DFT results

Experimentally, O7 P2 Te1 (phase not stated) has a formation enthalpy of -1925.9 kJ/mol (298 K). With DFT-r2SCAN, we obtain for O7 P2 Te1 in P-1 a formation energy of -1.91 eV per atom.
With DFT-r2SCAN, we obtain for indium niobate in C2/m a formation energy of -2.46 eV per atom.